{"formula": "N_O in a-InGaZnO4", "case": "where the host O had one 1.83 Å bond to Ga and two bonds to Zn of 1.93 and 1.96 Å", "xc": "DD-PBE0", "remark": "a learned potential made the glass; not checked against measurements, and a related check on crystals missed; a single hole may be bound too weakly; one site in one model; includes a lasting rearrangement of the glass", "U_eff [eV]": 0.88}